Crystal; Space group; Case; Method; Remark; Result
KNiIO₆; No. 149; at 600 K; r2SCAN; -; "κph 4.2 W/(m·K); kL (no isotope scattering) 4.3 W/(m·K); lattice thermal conductivity at a crystallite size of 100 nm 3.5 W/(m·K); thermal diffusivity due to phonons 1.6 mm²/s; ρc_v 2.63 MJ/(m³ K); heat-capacity-weighted relative anharmonic linewidth (% of phonon frequency) 2.1"
AgCuSO4; I-4; -; r2SCAN; "has imaginary modes; without LO-TO splitting"; highest optical phonon frequency at Γ 1049 cm^-1
RhPS₄; No. 2; -; r2SCAN and r2SCAN+rVV10; -; highest polar LO phonon frequency 656 cm^-1
tetragonal CsAuI3 perovskite; I4/mmm; holes; r2SCAN + SOC; The undoped crystal's own electrons and holes change the coefficient by 10 μV/K or more up to 10¹⁹ per cm³ at 600 K and up to 10¹⁹ at 900 K, and the second set's often at heavier doping and lower temperature too. Those values, of which some even have their sign reversed, hang on the gap, and on giving electrons and holes the same relaxation time. r2SCAN usually makes a gap too narrow. HSE06 gives these bands a gap of 0.73 eV; "Seebeck coefficient (1e+18 cm⁻³ doping, 300 K) 500 μV/K; Seebeck coefficient (1e+19 cm⁻³ doping, 300 K) 304 μV/K; Seebeck coefficient (1e+20 cm⁻³ doping, 300 K) 126 μV/K; Seebeck coefficient (1e+21 cm⁻³ doping, 300 K) 26 μV/K"